Computed values

PET-OMat-S (machine-learned potential) predicts that a (11-20)-oriented surface of AlAs2Ga3P2 (space group #160) (7.9 Å film) has a surface formation energy of 0.66 J m-2.

DFT-PBE predicts that a sheet of PtSe2 has an electron affinity of 4.34 eV.

DFT-PBE predicts that KNaSiAs2 (space group C2) has a volume per atom of 27.9 A^3/atom.

rev-vdW-DF2 predicts that a free-standing 2D crystal of HfSe2Te2Zr (space group #8) (2 layers) has an energy of cleavage of 0.36 J m-2.

DFT (LDA) predicts that a (0 1 0)-oriented surface of gallium aluminum arsenide GaAl2As3 (space group #44) (12.2 Å film) has an electron affinity of 4.33 eV.

DFT (LDA) predicts that the lithium aluminum gallium oxide Li4AlGa3O8 (space group #5) (remark: doubtful: it includes the strain energy of another functional's geometry) has a mixing enthalpy with respect to P41212 LiAlO2 and P41212 LiGaO2 of 2.642 meV per atom.

DFT (r2SCAN) gives 1T-PtSSe (remark: doubtful) a DOS near E_F (about ±0.2 eV) of 0.107 states/eV per atom.

DFT (r2SCAN) gives oxygen-site nitrogen (NO) (next to 2 Ge and 1 Ti) in GeO4Ti (space group #65) (25% N) a total spin moment m_s of the cell of 1 μ_B.

DFT (LDA) predicts that a sheet of 1T-HfS2 (space group P-3m1) (2 layers) has an energy of cleavage of 0.20 J m-2.

SevenNet-l3i5 (machine-learned potential) predicts that the titanium nickel silicide TiNiSi4 (space group #166) (remark: without LO-TO splitting) has a highest Γ-point phonon frequency of 422 cm⁻¹.

PBE+D3(BJ) gives a sheet of InSb3Te6 (space group Pm) (2 layers) (remark: doubtful) an electron affinity of 4.65 eV.

DFT-PBE predicts that a free-standing 2D crystal of S2Ta3Te4 (remark: doubtful: it includes the strain energy of another functional's geometry) has an E_form of -0.53 eV atom⁻¹.

DFT-PBEsol predicts that the yttrium scandium aluminum nitride Y2ScAlN4 (space group #160) (remark: without LO-TO splitting) has a highest Γ-point phonon frequency of 637 cm⁻¹.

DFT-PBEsol predicts that a film, in (110) orientation, of elemental rhodium (about 8 Å thick, with Cu for the outermost Rh) has a DOS near E_F (about ±0.2 eV) of 1.415 states/eV per atom.

DFT-PBE predicts that a (0 1 0)-oriented surface of strontium dichloride (space group #58) (13.3 Å film) has an ionization potential (IP) of 7.53 eV.

DFT (LDA) gives a neutral missing boron atom (VB) (site 3 of 4) in tungsten molybdenum boride WMoB4 (space group #160) (24-atom cell) a DOS near E_F (about ±0.4 eV) of 0.282 states/eV per atom.

DFT-PBEsol predicts that a (1 0 0)-oriented surface of Ag2AsClTl2 (space group #31) (4.6 Å film) (remark: doubtful: it includes the strain energy of another functional's geometry) has a surface formation energy of 0.28 J m-2.

DFT-PBEsol predicts that a (1 1 0)-oriented surface of zirconium titanium nitride ZrTi3N4 (space group #123) (6.5 Å film) has a DOS near E_F (about ±0.2 eV) of 0.371 states/eV per atom.

DFT (LDA) predicts that 2H-moly disulfide has a calculated maximum gap around the Fermi energy of 0.683 eV and a calculated gap between the highest occupied and lowest unoccupied levels of 0.683 eV.

PW91 gives a (1 0 1)-oriented surface of CuAl2-type AgIn2 (8.9 Å film) (remark: doubtful: it includes the strain energy of another functional's geometry) a surface formation energy of 0.42 J m-2.

HSE06@PBE predicts that a (1 1 0)-oriented surface of magnesium zinc sulfide Mg3ZnS4 (space group #123) (12.7 Å film) has a calculated minimum direct band gap of 2.670 eV.

DFT (LDA) predicts that Al3As2InSb2 (space group #42) has a directional harmonic mean hole mass ⟨1/m_h*⟩⁻¹ of 0.139 mₑ and a mixing enthalpy with respect to P-4m2 In2AsSb and P-4m2 Al2AsSb of 1.289 meV per atom.

PET-OMAD-S (machine-learned potential) predicts that CGe2Si (space group #115) has a mixing enthalpy with respect to P-4m2 Ge3C and P-4m2 Si3C of 68.14 meV per atom.

DFT (LDA) gives neutral palladium on the arsenic site (PdAs) in pyrite-type palladium diarsenide (24-atom cell) a DOS near E_F (about ±0.4 eV) of 0.283 states/eV per atom.

DFT-PBEsol predicts that a neutral missing gallium atom (VGa) (next to 3 As and 1 P) in As3Ga2In2P (space group #160) (32-atom cell, from the pure elements) has a defect formation energy of 3.30 eV.

EAM (force field) gives the Al-Fe-Co compound Al2FeCo3 (space group #164) a volume per atom of 12.4 A^3/atom.

DFT-PBE gives a (11-20)-oriented surface of magnesium zinc selenide MgZnSe2 (space group #160) (6.2 Å film) an electron affinity of 3.60 eV.

PET-MAD-S 1.6 (machine-learned potential) gives neutral interstitial zinc (Zn(i)) in hafnium zinc nitride Hf3ZnN (space group #63) (30-atom cell, from the pure elements) a defect formation energy of 2.85 eV.

DFT-PBE gives a (11-20)-oriented surface of Co-Cu compound CoCu (space group #187) (3.7 Å film) a magnetic moment per atom of 0.88 μ_B/atom.

PBE+D3(BJ) predicts that a (11-20)-oriented surface of calcium silver arsenide CaAgAs (space group #194) (8.8 Å film) has an ionization potential (IP) of 3.71 eV.

DFT-PBE predicts that GeInO7ScSi (space group #1) (remark: doubtful: it includes the strain energy of another functional's geometry) has a mixing enthalpy with respect to Cm In2GeSiO7 and Cm Sc2GeSiO7 of 1.532 meV per atom.

HSE06@PBE predicts that the (110) surface of 3C-SiC (space group F-43m) (7.7 Å film, hydrogen-capped) has an ionization potential (IP) of 5.73 eV.